With GGA-PBEsol, we obtain for BeCdZn2S4 (Amm2) a low-frequency dielectric constant of 9.1. Calculations on Bi1 Ca2 O1 Sb1 Sr2 (I4mm) with r²SCAN (remark: doubtful: two programs disagree under PBEsol) yield a low-frequency dielectric constant of 18.7. With GGA-PBEsol, we obtain for As1 Cd2 Cl1 I2 Mg1 (Pm) (remark: doubtful) a low-frequency dielectric constant of 8.6. With r²SCAN, we obtain for Na2AlGaS4 (I-42m) a low-frequency dielectric constant of 11.4. With GGA-PBEsol, we obtain for Ba3 Cu2 O5 S2 Sc2 (I4/mmm) a low-frequency dielectric constant of 24.0. With GGA-PBEsol, we obtain for ordered Mg₀.₅Zn₀.₅CN₂ (R3̄m) (1/1 SL) a low-frequency dielectric constant of 11.7. Calculations on ordered Hf₀.₅Ti₀.₅SiS₄ (I4̄m2) (under uniaxial strain of -1.5% in the [100] direction) with r²SCAN yield a low-frequency dielectric constant of 17.6. Calculations on Lu2 S3 (Fddd) (with the lattice vectors of Y₂S₃) with GGA-PBEsol yield a low-frequency dielectric constant of 18.3. With GGA-PBEsol, we obtain for Ca2 O8 Zr3 (C2/m) a low-frequency dielectric constant of 17.1. With GGA-PBEsol, we obtain for ScCuSe2 (Pnma) (remark: doubtful) a low-frequency dielectric constant of 21.0. With GGA-PBEsol, we obtain for Ba3CaTe4 (Cmmm) (+2% biaxial strain in the (001) plane, other dimensions held) a low-frequency dielectric constant of 15.1. With GGA-PBEsol, we obtain for Li2B2STe2Se (C2) a low-frequency dielectric constant of 9.5. Calculations on CaMgAsO4F (C2/c) (at 12 GPa) with r²SCAN yield a low-frequency dielectric constant of 8.9. Calculations on Ba2 H2 Se1 (P3̄m1) (P = 8 GPa) with r²SCAN+D4 yield a low-frequency dielectric constant of 8.7. With GGA-PBEsol, we obtain for Ca2 Mg1 S3 (Immm) a low-frequency dielectric constant of 16.5. Calculations on ordered Na₁.₅Li₀.₅SrO₂ (Cm) with r²SCAN yield a low-frequency dielectric constant of 11.6. Calculations on Ag1 Al1 S2 Se2 Zn2 (Fmm2) with r²SCAN yield a low-frequency dielectric constant of 8.8. With GGA-PBEsol, we obtain for C3 In1 N1 Si3 (Pm) a low-frequency dielectric constant of 11.3. Calculations on In1 N4 Sc2 Y1 (C2/m) with GGA-PBEsol (remark: doubtful) yield a low-frequency dielectric constant of 49.5. With GGA-PBEsol, we obtain for Be3CdSe2Te2 (C2) a low-frequency dielectric constant of 9.6. With GGA-PBEsol, we obtain for Mg2 Nb1 O6 Y1 (R3) a low-frequency dielectric constant of 18.1. Calculations on ordered Al₁.₅Ga₀.₅CO (Fmm2) (under uniaxial strain of -1.6% in the [010] direction) with GGA-PBEsol (remark: doubtful) yield a low-frequency dielectric constant of 12.5. With GGA-PBEsol, we obtain for Al1 Lu2 O6 Y1 (R3̄) a low-frequency dielectric constant of 15.4. With GGA-PBEsol, we obtain for Li2 Na1 Rh3 Sn3 Zr3 (Imm2) a low-frequency dielectric constant of 29.1.